Calculated properties

Crystal	Method	Si-H distance in the transition state (breaking bond) [Å]	Magnitude of the transition state's imaginary frequency (rigid slab) [cm-1]	Net Bader charge on the adsorbate in the transition state [e]	Zero-point correction to the forward barrier [eV]
the reaction SiH2* → SiH* + H* on Si-terminated NbSi2(10-12)	rev-vdW-DF2	1.97	422	-0.40	-0.06
SiH2I* → SiHI* + H* on the Si-terminated tetragonal WSi2(112) surface	rev-vdW-DF2	1.60	50	-0.20	-0.05